Simulation summary

[PET-OMat-S (machine-learned potential)] Al₂CoRh₃Ni₂ intermetallic (Fmmm): E_form = -0.4 eV per atom
[vdW-DF2] Mg₂Zr₃In₃ intermetallic (C222): E_form = 0.0 eV per atom